Simulation summary

Compound, Symmetry, Functional, Density ρ [g/cm3], E_coh per atom [eV per atom], DOS at EF [per eV per atom]
As1 Co1 H2 Th1, No. 187, r2SCAN+rVV10, 9.82, 4.50, 0.156